Compound, System, Method, Remark, Log10 of the reverse rate constant in s⁻¹ (250 °C)
bare W(110) surface, "reaction Hf(MeCp)2Me(OMe) → Hf(MeCp)2(OMe)* + Me* (Hf(MeCp)2Me(OMe) = methoxo(methyl)bis(methylcyclopentadienyl)hafnium) at a full inhibitor layer of trimethoxy(propyl)silane (bound by Si(nPr)(OMe)3 → SiC5H13O2* + CH2O* + ½ H2; 2.0 per nm²), less one molecule per cell,, 1.48 nm² slab cell, gas phase at 10 Pa", transition-state theory on rev-vdW-DF2//r2SCAN+rVV10, "not checked against measurements; from a constrained structure, not a true saddle; other bonds change too; the reference layer relaxed to a lower form; with estimated vibrations", 10.3